Cu3Sn2Sb (P4/mmm) was studied in TM, where its theoretical electronic band gap equals 0.0 eV. Au₂CuIn₂ (P3̄m1, trigonal) was studied in MACE-MPA-0 (machine-learned potential), where its heat of formation equals -0.1 eV per atom.